DFT results

non-crystalline Ga-Zn oxide of metal composition Ga:Zn = 2:1, Ga atom (bonded to 5 O; 3.51 Å from the defect) at interstitial H (charge -1; as a hydroxyl; nearest metals Ga at 2.4 Å, Ga at 2.6 Å, Ga at 2.8 Å, Ga at 2.9 Å and Ga at 3.1 Å) by DFT-r2SCAN (remark: such values missed their lab check; a learned potential made the glass; metals trap two of the electrons) => quadrupole coupling C_Q of ⁷¹Ga 19.9 MHz, field-gradient asymmetry η 0.55
am-Ga2O3, Ga atom (bonded to 4 O; 3.34 Å from the defect) at an O vacancy (charge +2; the missing O was bonded to 3 Ga; nearest metals Ga at 1.7 Å, Ga at 2.0 Å, Ga at 2.8 Å, Ga at 3.3 Å and Ga at 3.3 Å) by HSE06 on r²SCAN geometries (remark: such values missed their lab check; a learned potential made the glass; includes a lasting rearrangement of the glass; the sign means little, as η is near 1) => quadrupole coupling C_Q of ⁷¹Ga 20.3 MHz
non-crystalline In-Ga oxide of metal composition In:Ga = 1:2, Ga atom (with a share of the trapped electrons; neighbours O at 1.88, 1.90 and 1.92 Å; nearest metal In at 2.60 Å; 2.47 Å from the defect) at interstitial H (charge -1; as a hydroxyl; nearest metals Ga at 2.5 Å, Ga at 2.6 Å, In at 2.8 Å, In at 3.0 Å and In at 3.1 Å) by LAK on r²SCAN geometries (remark: such values missed their lab check; a learned potential made the glass; metals trap two of the electrons, and in HSE06 such forms are almost never as stable as charge +1; includes a lasting rearrangement of the glass; the sign means little, as η is near 1) => quadrupole coupling C_Q of ⁷¹Ga 17.7 MHz, field-gradient asymmetry η 0.99
amorphous In-Ga-Zn-O (In:Ga:Zn = 1:4:1), Ga atom (bonded to 5 O; 2.78 Å from the defect) at interstitial H (charge +1; as a hydroxyl; nearest metals Ga at 2.4 Å, Ga at 2.4 Å, Zn at 2.4 Å, Ga at 2.8 Å and Zn at 3.1 Å) by DFT-r2SCAN (remark: such values missed their lab check; a learned potential made the glass; the sign means little, as η is near 1) => quadrupole coupling C_Q of ⁷¹Ga -10.4 MHz, field-gradient asymmetry η 0.92